According to DFT (r2SCAN), Y3C2 in R-3m (-1.6% biaxial strain in the (11-20) plane) has a near-Fermi-level density of states (DOS, window half-width ≈ 0.2 eV) of 0.285 states/eV per atom.

According to r²SCAN+D4, GaBN2 in P-6m2 has an electron effective mass m* of 0.63 m_e.

At the TPSS level, NaGeP in R3m shows an electron effective mass m* of 0.28 m_e.

At the hybrid DFT (HSE06) level, Co3RuNi4Si4 in P-1 (+1% biaxial strain in the (100) plane) shows a calculated electronic band gap of 0.00 eV.

According to optB88-vdW, Nb3Cr in P63/mmc has a calculated electronic band gap of 0.00 eV.

According to DFT (PBEsol), GaAl2PAs2 in Imm2 has a lowest zone-center optical phonon frequency (negative if imaginary) of 90.45 cm-1, a mean electronic dielectric constant ε∞ of 10.10 and a direction-averaged n(0) of 3.179.

According to DFT (r2SCAN), B4PAsSb2 in Pmm2 has an electron effective mass m* of 0.33 m_e.

At the PET-OMAD-S (machine-learned potential) level, Ga5Al3Sb8 in Amm2 shows a bulk modulus of 48 GPa.

At the MACE-MPA-0 (machine-learned potential) level, Ba2LaAcO4I2 in Pm (Amm2 order with 53% unlike pairs) shows a volume of 27.3 Å³/atom.

At the rSCAN level, Nb2MoRu4Ag in P4/mmm (-2% biaxial strain in the (001) plane) shows a near-Fermi-level density of states (DOS, window half-width ≈ 0.2 eV) of 0.805 states/eV per atom.

At the HSE06+D3(BJ) level, Hf4ZrS10 in C2/m (+3% shear strain between [010] and [001]) shows a calculated electronic band gap of 1.74 eV.

According to TASK, CuGa4AlTe8 in P-42m (+1.5% uniaxial strain along [001]) has a calculated Eg^dir of 0.948 eV.

According to SevenNet-0 (machine-learned potential), Ce2Ru2Al2C in C2/m has a volume of 18.9 Å³/atom.

At the PET-MAD-S 1.6 (machine-learned potential) level, Zn2CdBe4STe6 in Cm shows a shear modulus (VRH average) of 30.63 GPa, a Hill Young's modulus EH of 77.05 GPa, a Poisson's ratio (Voigt–Reuss–Hill average) of 0.258, a polycrystalline longitudinal sound velocity of 4.235 km/s, a transverse wave speed cT in a polycrystalline solid of 2.420 km/s and a Debye temperature from elastic constants of 275.9 K.

According to r²SCAN+D3(BJ), epsilon-InSe (+2.4% uniaxial strain along [11-20]) has a strain energy of 2.978 meV per atom and a tension-positive uniaxial stress of 1.343 GPa.

According to DFT (r2SCAN), Rb3KCd2Pb2 in Pm (remark: doubtful: the gap is so narrow that the bands may be inverted) has an orientationally averaged effective hole mass (harmonic average) of 0.800 m_e.

At the DFT (PBEsol) level, Fe4InGaN2 in P-6m2 shows a volume of 11.0 Å³/atom.

At the vdW-DF3-opt1 level, Ru2CoNiAl4 in P4mm shows a volume of 12.5 Å³/atom.

According to DFT (r2SCAN), Al2Se3 in I41md has an electron effective mass m* of 0.35 m_e.

At the r²SCAN+rVV10 level, TiV2S6 in P-31m shows an E_form of -1.25 eV atom⁻¹.

At the HISS+SOC level, C12H30I4N2 in C2/m (at 1.5 GPa) shows an electron effective mass m* of 2.17 m_e.

According to PET-MAD-S 1.6 (machine-learned potential), Mg3Y4Ag in P4/mmm (remark: without LO-TO splitting) has a top zone-centre optical mode of 230 cm-1.

At the DFT (PBEsol) level, Pd2HfGe2 in I4/mmm shows a near-Fermi-level density of states (DOS, window half-width ≈ 0.2 eV) of 0.510 states/eV per atom.

At the DFT (PBEsol) level, scheelite-type YVO4 in I41/a (-1.5% uniaxial strain along [001]) (remark: doubtful) shows an orientationally averaged effective hole mass (harmonic average) of 2.098 m_e.